Simulation summary

Sr2ZnO2Br2 in C2/m, cell parameters taken from Sr2ZnO2I2 / r²SCAN / mean NN distance 2.427 Å / mean distance d_avg of the 5 nearest atoms from the Br site 3.376 Å
InGaPSb in P21/m, on the lattice of InAlPSb / PBEsol / mean NN distance 2.586 Å / mean distance d_avg of the 4 nearest atoms from the Ga site 2.467 Å
Li2Cd2PAs in R3m, cell parameters taken from Li2Cd2PSb / r²SCAN / mean NN distance 2.747 Å / mean distance d_avg of the 8 nearest atoms from the As site 2.788 Å
NaGeSb in P6_3mc, (0001)-plane biaxial strain: +2%, cell clamped out of plane / r²SCAN / mean NN distance 2.890 Å / shortest Ge nearest-neighbour distance 2.735 Å / longest Ge–X distance (X = first-shell neighbor) 2.735 Å
Ru5Ge in P-3m1, cell parameters taken from Fe5Ge / r²SCAN / mean NN distance 2.440 Å / average Ru-site bond length (first coordination sphere) 2.591 Å
In2BiSbSe4 in P2/m, (001)-plane biaxial strain: +1.6%, cell clamped out of plane / r²SCAN / mean NN distance 3.011 Å / shortest Bi nearest-neighbour distance 2.997 Å / longest Bi–X distance (X = first-shell neighbor) 3.000 Å
InAl2P3 in P3m1, (0001)-plane biaxial strain: +1%, cell clamped out of plane / r²SCAN / mean NN distance 2.402 Å / shortest Al nearest-neighbour distance 2.359 Å / longest Al–X distance (X = first-shell neighbor) 2.429 Å
Pb2Cd2S3Te in Pm, ε = +4.5% along [010], all other strain components zero / r²SCAN / mean NN distance 2.651 Å / shortest Pb nearest-neighbour distance 2.772 Å / longest Pb–X distance (X = first-shell neighbor) 3.135 Å
Cs2TeO4 in I-42m, cell parameters taken from Rb2TeO4 / r²SCAN / mean NN distance 2.106 Å / mean distance d_avg of the 4 nearest atoms from the Cs site 2.836 Å
Pb3Mg3Se5Te in P3m1, cell parameters taken from Cd3Mg3Se5Te / r²SCAN / mean NN distance 2.596 Å / mean distance d_avg of the 4 nearest atoms from the Pb site 2.820 Å
4Hb-TaS2, (11-20)-plane biaxial strain: -2.25%, cell clamped out of plane / r2SCAN+D3(BJ) / mean NN distance 2.445 Å / shortest S nearest-neighbour distance 2.443 Å / longest S–X distance (X = first-shell neighbor) 2.461 Å
GaPSSe3 in P1, on the lattice of AlPSSe3 / r²SCAN / mean NN distance 2.177 Å / mean distance d_avg of the 4 nearest atoms from the Ga site 2.397 Å
InAl5P6 in R3, cell parameters taken from InGa5P6 / HSE06 / mean NN distance 2.378 Å / mean distance d_avg of the 4 nearest atoms from the Al site 2.374 Å
Ba3AlO in Pm-3m, cell parameters taken from Ba3InO / r²SCAN / mean NN distance 2.978 Å / mean distance d_avg of the 12 nearest atoms from the Al site 3.890 Å
GeSe in Cmcm, cell parameters taken from GeTe / r2SCAN+rVV10 / mean NN distance 2.451 Å / mean distance d_avg of the 2 nearest atoms from the Se site 2.451 Å
In3Al2NAs4 in R3m, on the lattice of In3Al2NP4 / r²SCAN / mean NN distance 2.302 Å / mean distance d_avg of the 4 nearest atoms from the As site 2.461 Å